Ru occupying an interfacial Ti site in the coherent C54 TiSi2(001)/O-terminated α-quartz SiO2(0001) heterostructure, a single solute atom per 0.59 nm², 1:1 in-plane cell ratio, misoriented by 0.1°, SiO2 strained -2.9%/-3.4%, shortest axis taken as a and longest as c
functional: RPBE
remark: not checked against measurements; an idealized interface, with no sites tried inside the SiO2
solute binding energy at the most stable site relative to a substitutional site in bulk TiSi2, negative if bound: -0.37 eV

Mg substituting for Ti at the coincidence interface of C54 TiSi2(001) with Si-terminated 3C-SiC(111), substituting on the most open Ti site, one solute atom per 0.59 nm², matched at 3:7 surface cells, rotated by 10.7°, SiC strained by 1.6% and 1%, with a the shortest axis and c the longest
functional: r2SCAN
remark: not checked against measurements; an idealized interface, with no sites tried inside the SiC
energy change on moving the solute from a substitutional site in bulk TiSi2 to the segregation site: -0.30 eV

Mg substitution for Ti at the (113) TB of C54 TiSi2, boundary solute density of one atom per 0.72 nm², a, b and c assigned from shortest to longest axis
functional: r2SCAN
remark: not checked against measurements
solute binding energy at the most stable site relative to a substitutional site in bulk TiSi2, negative if bound: -1.37 eV

As at a Si site of the metastable coincidence interface joining the (001) face of C54 TiSi2 to the N-terminated (000-1) face of wurtzite AlN, a single solute atom per 0.79 nm², 4:9 in-plane cell ratio, misoriented by 0.1°, AlN strained 2.5%/1.9%, shortest axis taken as a and longest as c
functional: r2SCAN
remark: not checked against measurements; an idealized interface, with no sites tried inside the AlN; the clean interface may be only metastable
solute binding energy at the most stable site relative to a substitutional site in bulk TiSi2, negative if bound: -0.18 eV

Ti-for-Si substitutional defect at the coincidence heterointerface between C54 TiSi2(001) and N-terminated TiN(111), 1 antisite per 1.38 nm², 7:19 surface-cell coincidence, twist 4.2°, TiN strain -3.1% and -3.6%, axes set so that a < b < c
functional: PBEsol
remark: not checked against measurements; an idealized interface, with no sites tried inside the TiN
solute binding energy at the most stable site relative to a substitutional site in bulk TiSi2, negative if bound: -3.51 eV

Sb substituting for Si at the coincidence interface of C54 TiSi2(001) with two sheets of graphene, substituting for Si 2.0 Å from the interface plane, one solute atom per 0.59 nm², matched at 1:4 surface cells, rotated by 0.1°, graphene strained by -2.8% and -3.4%, with a the shortest axis and c the longest
functional: r2SCAN+rVV10
remark: not checked against measurements; an idealized interface, with no sites tried inside the graphene
energy change on moving the solute from a substitutional site in bulk TiSi2 to the segregation site: -0.84 eV

W in place of Ti at the coincidence-lattice heterointerface of C54 TiSi2(001) and body-centred cubic Ta(110), substituting on the most open Ti site, one solute atom per 1.18 nm², matched at 6:15 surface cells, rotated by 10.7°, Ta strained by 1.6% and 0.2%, with a the shortest axis and c the longest
functional: r2SCAN
remark: not checked against measurements; an idealized interface, with no sites tried inside the Ta
energy change on moving the solute from a substitutional site in bulk TiSi2 to the segregation site: 0.25 eV

aluminum substituted on a Si site at the CSL interface between C54-type TiSi2(001) and Ta-terminated WC-type TaN(0001), a single solute atom per 1.38 nm², 7:19 in-plane cell ratio, misoriented by 4.2°, TaN strained -1.2%/-1.8%, shortest axis taken as a and longest as c
functional: PBEsol
remark: not checked against measurements; an idealized interface, with no sites tried inside the TaN
solute binding energy at the most stable site relative to a substitutional site in bulk TiSi2, negative if bound: -0.27 eV